a near-interface C dangling bond backed by three Si, SiO₂ on the polar faces of 4H-SiC, model 4 (0.7 Å into the 4H-SiC from interface 2, the C face, (000-1), of 4H-SiC against SiO2, total charge 0, reaction: C• + H2 → C-H + H) was studied in HISS (remark: one path at one site in one model; the same calculation in HSE06 missed its lab check), where its relative energy of the initial state (zero: separated neutral dangling bond and H₂ gas molecule) equals 0.05 eV, its relative energy of the transition state (zero: separated neutral dangling bond and H₂ gas molecule) equals 0.54 eV, its E_FS relative to neutral DB + H₂(g) equals 0.10 eV and its reaction energy for infinitely separated reactants and products equals 0.05 eV.